Calculated properties

| formula | symmetry | case | functional | remark | elastic constant C44 [GPa] | Poisson's ratio (Hill average) | longitudinal speed of sound in a polycrystal [km/s] | transverse speed of sound in a polycrystal [km/s] | elastic Debye temperature [K] | experiment |
|---|---|---|---|---|---|---|---|---|---|---|
| GaAs | P63mc | on the lattice of InAs | PBEsol | doubtful | 26.60 | 0.050 | 3.809 | 2.621 | 279.5 | unstrained GaAs (F-43m): Poisson's ratio = 0.24, transverse speed of sound = 3.35 km/s (single crystal, 300 K, piezoelectrically active shear mode); unstrained GaAs (cubic, F-43m): longitudinal speed of sound = 5.2 km/s; unstrained GaAs (zincblende, F-43m): Debye temperature = 346 K (from elastic constants) |